According to r²SCAN, a (0001)-oriented surface of Ba2H3Br [No. 164] has a surface energy γ of 0.4 J m⁻².
At the r²SCAN level, a (11-22)-oriented surface of Ti5CuSb3 [No. 193] shows a workfunction of 4.0 eV.